r2SCAN+rVV10 predicts that ZrN(100) + 2.4 I/nm² (adsorbed on the bare surface) (0.84 nm² cell) (remark: from a provisional projection) has a mean I-Zr ICOHP (added I bonded to 2 Zr) of -1.94 eV and a mean I-Zr bond order ICOBI (added I bonded to 2 Zr) of 0.41.